Simulation summary

scission of surface-bound CHCHCH into surface-bound C2H2 and CH on the Al/Rh termination of RhAl(110) / harmonic transition-state theory on optB88-vdW//rev-vdW-DF2 (remark: the same calculation in rev-vdW-DF2 missed its lab check on barriers; the saddle has no imaginary mode on a rigid slab; the barrier may be too low, as DFT didn't follow the whole path) / log10 of the forward rate coefficient in s⁻¹ at 200 °C: 1.4 / log10 of the forward rate coefficient in s⁻¹ at 300 °C: 3.5 / log10 of the forward rate coefficient in s⁻¹ at 400 °C: 4.9 / log10 of the reverse rate coefficient in s⁻¹ per surface site at 300 °C, for unit coverages of the reacting species: 3.7
a 6-atom Pd cluster on bare tetragonal W2N(001), of the β-Mo2N type, lowest form found, unreacted with the surface / RPBE (remark: the same calculation in r2SCAN+rVV10 missed its lab check; the surface is metastable, as it has a lower form; the flat form isn't level) / energy released per atom when isolated adatoms aggregate into the cluster (positive if exothermic): -0.25 eV / single-atom removal energy, referenced to an isolated adatom on the surface: -1.04 eV / cohesive energy per atom of the adsorbed cluster, including its bonding to the surface, vs. free atoms (positive = bound): 3.45 eV
gas-phase reaction SiF(NMe2)3 → SiF(NMe2)2 + NMe2 / ωB97M-V//PBE0-D3(BJ) (remark: not checked against measurements) / bond-breaking enthalpy at 298 K: 430.6 kJ/mol / reaction free energy at 298 K and 1 bar: 371 kJ/mol / reaction free energy at 500 K and 1 bar: 329 kJ/mol / reaction free energy at 700 K and 1 bar: 288 kJ/mol
Si(100)-(2×1):Cl with one Cl on each dimer atom, etch step (*Si)2(*SiCl)GeCl + HCl(g) → (*Si)(*SiCl)GeCl2 + *SiH (HCl breaking the Ge-Si back bond; Ge in place of the reacting Si atom), 1.18 nm² cell / transition-state theory on rev-vdW-DF2//r²SCAN+rVV10 (remark: r2SCAN+rVV10 missed its lab check on barriers; a lower path may exist) / log10 of the reaction rate per free site (s⁻¹) from the gas at 1 Torr and 25 °C: -20.6 / log10 of the reaction rate per free site (s⁻¹) from the gas at 1 Torr and 250 °C: -10.6 / log10 of the reaction rate per free site (s⁻¹) from the gas at 1 Torr and 600 °C: -5.1 / log10 k (k in s⁻¹) at 25 °C, starting from the adsorbed state: -14.1
gas-phase reaction Co(EtCp)2 → Co + [CH3][CH2][C]1[CH][CH][CH]([CH]2[CH][CH][CH][C]2[CH2][CH3])[CH]1 / ωB97M(2)//PBE0-D3(BJ) (remark: not checked against measurements; far from the other functionals; a ground state's spin is unsure) / enthalpy of reaction at 298 K: 549.3 kJ/mol
HfO2, tetragonal, S.G. P42/nmc, cation sites 6.25% In and 6.25% Nb, stress-free, one quasi-random Hf28In2Nb2O64 cell / r²SCAN+rVV10 (remark: the tetragonal cell is distorted, and is tetragonal only on average) / mean qB(In): 2.02 e / mean qB(Hf): 2.74 e / mean qB(Nb): 2.85 e / mean qB(O): -1.35 e
non-crystalline HfO2 with 6.7 surface OH groups per square nanometer, reaction O-[C3H9Si]* + Hf(NMe2)4 → O-Hf(NMe2)3* + [C3H9Si]NMe2 (Hf(NMe2)4 = tetrakis(dimethylamido)hafnium) at a full inhibitor layer of chlorotrimethylsilane (bound by SiMe3Cl + H* → SiC3H9* + HCl; 2.5 per nm²), 1.19 nm² cell / r²SCAN+rVV10 (remark: not checked against measurements; one patch of a glass that a learned potential made; other bonds change too) / adsorbed-product state energy with respect to the isolated reactants: -0.34 eV / net reaction energy with reactants and products at infinite separation: -0.14 eV
amorphous 10:1:1 indium-gallium-zinc oxide, O atom (bonded to 4 In; 3.53 Å from the defect) at interstitial H (charge +1; as a hydroxyl; nearest metals In at 2.5 Å, In at 2.6 Å, In at 2.8 Å, In at 2.9 Å and In at 2.9 Å) / r2SCAN meta-GGA (remark: not checked against measurements; a learned potential made the glass; the structure isn't a minimum in HSE06; includes a lasting rearrangement of the glass; without the cell's charged background, about 0.2 eV higher per unit of positive charge; with the core hole its sign may differ) / O 1s XPS binding energy shift (initial-state approximation) referenced to the mean of all O sites in the defect-free film: 0.08 eV / initial-state O 1s core-level shift (CLS) from the same atom's binding energy in the pristine structure: -0.19 eV
Ce-substituted Pca2₁ Hf0.5Zr0.5O2, 6.25% of cation sites, (001) film at +1% biaxial strain, one quasi-random Hf15Zr15Ce2O64 cell / r2SCAN meta-GGA (remark: not checked against measurements) / unit-cell edge length a: 5.339 Å / unit-cell parameter b: 5.129 Å / lattice constant c: 5.077 Å
bixbyite In2O3 (Ia-3), Rh on In's site, in its lowest form at each charge / DD-r²SCAN (remark: the supercell may bias an open shell's anisotropy; not checked against measurements) / lowest (most negative or least positive) strain derivative of the formation energy among defect orientations, (001) biaxial tension, charge state +2, Fermi level at the valence band maximum: 16 meV/% / maximum dE_f/dε over defect orientations for biaxial tensile strain in the (001) plane, q = +2, EF at the VBM: 65 meV/% / strain derivative of the defect formation energy for uniaxial stress along [110] (tensile strain positive), charge state +2, EF at the VBM, minimum over defect orientations: -3 meV/% / strain coefficient of the formation energy (tension positive) for uniaxial loading along [110] with free lateral relaxation, most positive over orientations, charge +2, Fermi level at EV: 47 meV/%
the aqueous equilibrium [Ti(OH)4(H2O)2] + C6H9N3O2 ⇌ [Ti(C6H8N3O2)(OH)3] + 3 H2O, ligand, in any protonation state: L-histidinate / ωB97M-V/SMD//B3LYP-D4 with 12 explicit outer waters (remark: not checked against measurements, and ωB97M-V/SMD's mean absolute error on binding constants is 1.8 log units) / log Keq at 25 °C: 8.0 / ΔrG⦵(25 °C): -45.9 kJ/mol
gaseous Ru(C2H4)(CO)4⁺, doublet, cation of: tetracarbonyl(ethylene)ruthenium / ωB97X-D3(BJ) / minimum Hirshfeld spin population on a single CO ligand: 0.06 / max. Hirshfeld spin population per carbonyl ligand: 0.09
non-crystalline InGaZnO4 with 6.9 surface OH per nm², reaction O-H* + TiCl4 → O-TiCl3* + HCl (first ligand exchange), 1.16 nm² cell / HSE06-D3(BJ)//r²SCAN+rVV10 (remark: not checked against measurements; one patch of a glass that a learned potential made; other bonds change too) / net reaction energy including product desorption, from separated reactants to separated products: -1.53 eV / energy of the adsorbed products relative to the separated reactants, before desorption: -1.58 eV / desorption energy of the gaseous product: 0.05 eV
gas-phase reaction ZnMe(iBu) → ZnHMe + Me2C=CH2 / ωB97M-V//PBE0-D3(BJ) (remark: not checked against measurements) / ΔH‡ (298 K), one step: 177.0 kJ/mol / Gibbs free energy of activation at 298 K and 1 bar (one step): 180 kJ/mol / Gibbs free energy of activation at 500 K and 1 bar (one step): 181 kJ/mol / Gibbs free energy of activation at 700 K and 1 bar (one step): 182 kJ/mol
isolated neutral Br–Rb atom pair, lowest electronic state found, spin-unrestricted / scalar-relativistic r²SCAN / ⟨S²⟩ at 0.7 Å: 2.00 / ⟨S²⟩ at 0.8 Å: 2.00 / ⟨S²⟩ at 0.9 Å: 2.00 / ⟨S²⟩ at 1 Å: 2.00 / ⟨S²⟩ at 1.1 Å: 2.00 / ⟨S²⟩ at 1.2 Å: 2.00
gaseous Pt(OH)⁺, triplet, cation of: hydroxoplatinum / ωB97X-D3(BJ) / platinum–oxygen distance: 1.834 Å
In(NMe2)3 adsorbed on hydroxylated α-Al2O3(0001), with 15.3 bridging OH per nm², coverage 0.73 per nm², intact / rev-vdW-DF2//r²SCAN+rVV10 (remark: not checked against measurements; counts from the monomer, though the vapour can be largely dimers) / adsorption energy, negative when adsorption is favourable: -2.11 eV
silicon carbide (F-43m), C-site N at the (111) ESF, charge +1 / HSE06 on r²SCAN geometries (remark: not checked against measurements) / dopant segregation energy at the site closest to the fault plane, taken from the side of the polar fault with the lower dopant energy, negative values meaning segregation is favored: 0.156 eV / minimum segregation energy over sites near the planar fault, for the side of the polar fault on which the defect has the lower energy, negative if bound to the fault: 0.032 eV
intermediate in the aqueous cleavage of the Si-Br bond of SiH3-Br by F⁻, 3 further explicit waters, etchant at 1 mol/L, associative path; at this point: adduct / B3LYP-D4/C-PCM / d(Si–Br) for the bond to the leaving group: 2.856 Å / new Si–F bond length: 1.713 Å / ∠(new bond, bond to LG): 180 degrees
gaseous SbH2, name: antimony dihydride / ωB97X-D3(BJ) / Sb–H distance (center to ligand): 1.703 Å / θ_H-Sb-H: 91 degrees
the gas-phase dissociative ionization e⁻ + CF3SH → CF3⁺ + SH + 2 e⁻, parent molecule: trifluoromethanethiol / CCSD(T)//ωB97X-D3(BJ) (remark: not checked against measurements) / 0 K thermochemical threshold energy: 12.31 eV
Mo/o-Hf0.5Zr0.5O2/Mo stack in short circuit ((001)-oriented Pca2_1 film, (110)-oriented metal), 8 cation planes thick, ordered alloy, bcc Mo strained to fit the film, abrupt single-domain model, polarization counted from cubic fluorite, with 1/2 H added for each outermost cation at its top interface, polarized away from the top interface / LDA on r²SCAN+rVV10 geometries (remark: the same calculation in HSE06 missed its lab check) / electron barrier Φe at the interface with negative bound polarization charge: 1.28 eV / electron SBH at the interface on the head side of the polarization vector: 1.12 eV / hole barrier Φh at the interface with negative bound polarization charge: 2.71 eV / EF − EV at the interface that the polarisation points towards: 2.87 eV
gaseous AlH2(NHMe), name: dihydrido(methylamido)aluminium / CCSD(T)//ωB97X-D3(BJ) / vertical IP: 9.25 eV
hydroxylated rutile SnO2(110), with 4.7 terminal OH and 4.7 bridging OH per nm², after adsorbing 4.7 HF per nm², 1.29 nm² cell / r²SCAN+rVV10 (remark: sensitive to the slab's thickness) / mean QTAIM (Bader) atomic charge in the starting surface, surface Sn subsequently bonded to 1 added F: 2.60 e / mean atoms-in-molecules (AIM) Bader charge after the modification for surface Sn having 1 added F in its coordination shell: 2.66 e / average initial length of the Sn–O back bonds left unbroken by the modification, for surface Sn atoms that bond to 1 added F: 2.078 Å / final mean length of surviving Sn–O back bonds at surface Sn coordinated by 1 added F: 2.067 Å
cubic BAs (F-43m), P on B's site, charge +2 / r2SCAN meta-GGA / on-site IFC of P (isotropic): 17.6 eV/Å²
SiOCH model surface of methylated a-SiO2 (2.8 Si-CH3/nm², 1.4 OH/nm²), 2,2,6,6-tetramethyl-3,5-heptanedione (enol) adsorbed, 1.45 nm² cell, gas at 10 Pa / transition-state theory on HSE06-D3(BJ)//r²SCAN+rVV10 (remark: not checked against measurements; one patch of a glass that a learned potential made; the slab may have a lower form) / log10(equilibrium coverage) of the molecularly adsorbed species at 250 °C, as a fraction of sites and with reactions neglected: -4.5
amorphous 1:3:2 indium-gallium-zinc oxide, In atom (bonded to 6 O; 3.92 Å from the defect) at interstitial H (charge +1; as a hydroxyl; nearest metals Ga at 2.5 Å, Zn at 2.7 Å, In at 2.8 Å, Ga at 3.4 Å and Ga at 3.4 Å) / r2SCAN meta-GGA (remark: such values missed their lab check, which had only other elements; a learned potential made the glass) / C_Q(¹¹⁵In): 336 MHz / electric field gradient asymmetry parameter: 0.24
non-crystalline Ga-Zn oxide of metal composition Ga:Zn = 1:2, Zn atom (bonded to 4 O; 2.50 Å from the defect) at interstitial H (charge +1; as a hydroxyl; nearest metals Ga at 2.4 Å, Zn at 2.5 Å, Zn at 2.5 Å, Zn at 2.6 Å and Zn at 2.8 Å) / r2SCAN meta-GGA (remark: such values missed their lab check; a learned potential made the glass; includes a lasting rearrangement of the glass) / ⁶⁷Zn quadrupole coupling C_Q (eQV_zz/h): -5.2 MHz / electric field gradient asymmetry parameter: 0.78
pristine Cu(111), reaction HfCp(NMe2)3 → C11H22HfN3* + H* (by C-H scission; HfCp(NMe2)3 = (cyclopentadienyl)tris(dimethylamido)hafnium) at a full inhibitor layer of diethyl sulfide (bound by Et2S → C4H9S* + ½ H2; 2.7 per nm²), less one molecule per cell,, 1.48 nm² cell, gas at 10 Pa / transition-state theory on optB88-vdW//r²SCAN+rVV10 (remark: not checked against measurements; an unconfirmed saddle; assumes that the H is carried off; with estimated vibrations) / log10 of the net rate per site in s⁻¹ at 150 °C, ignoring competing reactions: 1.2 / log10 of the net rate per site in s⁻¹ at 250 °C, ignoring competing reactions: 0.4 / log10 of the net rate per site in s⁻¹ at 350 °C, ignoring competing reactions: -0.1
TiN (Fm-3m), free-standing 1.19 nm diameter [100] nanowire, 50 atoms per repeat, as Ti25N25, 300 K, current along the wire / r2SCAN meta-GGA (remark: not checked against measurements) / Sharvin conductance at a Fermi-level offset of -0.2 eV: 14.6 G₀ / Sharvin conductance at a Fermi-level offset of -0.1 eV: 15.2 G₀ / Sharvin conductance at a Fermi-level offset of +0.1 eV: 15.0 G₀ / Sharvin conductance at a Fermi-level offset of +0.2 eV: 14.1 G₀
Ce-doped m-HfO2 (P21/c, 6.25% of cation sites) with layer-by-layer dopant filling of adjacent cation planes normal to the polar phase's c axis, stress-free, Hf30Ce2O64 cell / HSE06 hybrid DFT / one third of the trace of the static dielectric tensor at fixed strain: 17.8 / lowest principal static dielectric constant at constant strain: 15.1 / intermediate principal static dielectric constant (strain-clamped): 18.3 / highest principal component of the static clamped-strain permittivity: 20.0
three-step thermal ALD of Ru (RuCp(CO)2CH3/O3/H2) on the Ru(0001) surface, doses: 10 Pa for 2 s then 100 Pa for 10 s then 100 Pa for 10 s, with 5 s purges / a mean-field microkinetic model on optB88-vdW//rev-vdW-DF2 (worse than guessing on published processes) (remark: this model missed its lab check; the model has no sink for the precursor's carbon, so any that stays limits growth; self-limited growth) / net GPC (Ru, 300 °C): 3.2 atoms/nm² / net GPC (Ru, 400 °C): 3.2 atoms/nm²